DFT results

LAK on r2SCAN geometries gives an O atom (bonded to 1 In, 1 Ga and 1 Zn; 2.66 Å from the defect) at an O vacancy (charge +2; the missing O was bonded to 2 Ga and 1 Zn; nearest metals Ga at 1.8 Å, Zn at 2.0 Å, Ga at 2.1 Å, Ga at 3.3 Å and Ga at 3.7 Å) in underdense amorphous InGaZnO₄ of density 5.53 g/cm³ (remark: such values missed their lab check; a learned potential made the glass) a quadrupole coupling C_Q of ¹⁷O of -4.69 MHz.